Calculated properties

DFT (r2SCAN) predicts that a Cu atom occupying a Zn lattice site (Cu_Zn) (site 2 of 2) in MgZn2O3 (R3) (substituted fraction x = 1/8) has a M_tot per cell of 0.999 μ_B and a largest atomic spin magnetic moment of 0.688 μ_B.
DFT (PBE) predicts that a sheet of skippenite (Bi2Se2Te) (R-3m) (2 layers) has a conduction band minimum below the vacuum level of 4.79 eV.
HSE06@PBE predicts that CaMg2Bi2 (P-3m1) has a computed smallest direct gap of 1.174 eV.
EAM (force field) gives the Al2Ni(11-20) surface (P-3m1) (thickness t = 9.7 Å) an E_surf of 1.42 J m-2.
DFT (r2SCAN) gives an As atom occupying a Ge lattice site (As_Ge) in GeSi4C (P3m1) (substituted fraction x = 1/4) a substitutional energy of 0.32 eV.
DFT (PBE) predicts that the BaSrBi(010) surface (Imm2) (thickness t = 10.6 Å) has a conduction band minimum below the vacuum level of 1.01 eV.
DFT (PBEsol) predicts that KNaSb2O6 (R3) has a V/N of 14.6 Å³ per atom.
revPBE gives the B2NP(11-20) surface (P3m1) (thickness t = 8.6 Å) a VBM depth below vacuum of 4.53 eV.
PBE+D3(BJ) predicts that ZrVS4 (P-6m2) (under +1% of biaxial strain in the (0001) plane) has a lattice constant a of 3.390 Å and a c-axis length of 11.65 Å.
PBE+D3(BJ) gives a neutral Bi-on-Te antisite (next to 3 Bi and 3 Sb) in a sheet of BiSbTe3 (20-atom cell) (remark: doubtful: the moment doesn't fit the electron count, so bands are partly filled on this k-mesh) a M_tot per cell of 0.669 μ_B and a largest atomic spin magnetic moment of 0.162 μ_B.
hybrid DFT (HSE06) predicts that WMoSe2Te2 (P3m1) has a computed largest spacing between adjacent energy levels near the Fermi level of 0.965 eV and a computed energy gap between occupied and unoccupied states of 0.965 eV.
DFT (PBEsol) gives the rock-salt indium nitride(110) surface (thickness t = 8.2 Å) a mean NN distance of 2.259 Å, a slab thickness between the outermost nuclei of 6.506 Å and a min. internuclear distance of 2.204 Å.
DFT (LDA) gives an Au atom occupying a Cu lattice site (Au_Cu) in Mg2Cu3Ag (R-3m) (8.33% Au doping) (remark: doubtful: the k-mesh, or the interpolation on it, may be too coarse) a near-Fermi-level density of states (DOS, window half-width ≈ 0.4 eV) of 0.368 states/eV per atom.
DFT (r2SCAN) predicts that Li2AlInTe4 (I-4) has a max. Γ phonon freq. (computed cell) of 325.9 1/cm and a ΔH_mix relative to LiInTe2 (I-42d) and LiAlTe2 (I-42d) of -0.768 meV per atom.
r2SCAN+D3(BJ)-ATM gives a two-dimensional crystal of arsenic telluride (As2Te3) (C2/m) (2L) a conduction band minimum below the vacuum level of 4.18 eV.
HSE06@PBE predicts that the SnSi5(010) surface (Imm2) (H-capped slab of thickness 11.9 Å) has a computed E_gap of 1.23 eV.